Ti2TaZnC2 (titanium tantalum zinc carbide) (space group P63/mmc)
functional: r²SCAN
crystal density: 7.90 g/cm^3
formation energy with respect to competing phases: 31 meV/atom
atomisation energy per atom: 6.40 eV per atom
density of states at the Fermi level: 0.44 per eV per atom

Be3GePN5 (space group C2)
functional: r²SCAN
crystal density: 4.01 g/cm^3
formation energy with respect to competing phases: 12 meV/atom
atomisation energy per atom: 5.26 eV per atom

tetragonal scheelite bismuth vanadium tetraoxide (space group I41/a)
functional: r²SCAN
crystal density: 7.06 g/cm^3
formation energy with respect to competing phases: -62 meV/atom
atomisation energy per atom: 5.17 eV per atom
measured: BiVO4 (pucherite, Pbcn): density = 6.57 g/cm³

K2Na4Sr12O15 (potassium sodium strontium oxide) (space group I4/mmm)
functional: r2SCAN+rVV10
crystal density: 4.45 g/cm^3
formation energy with respect to competing phases: 35 meV/atom
atomisation energy per atom: 4.74 eV per atom